crystal, symmetry, method, volume [Å³/atom]
K3BiSbCl9, P3m1, DFT-PBE, 34.3
Ba2CaHf3O9, Amm2, MACE-MPA-0 (machine-learned potential), 14.6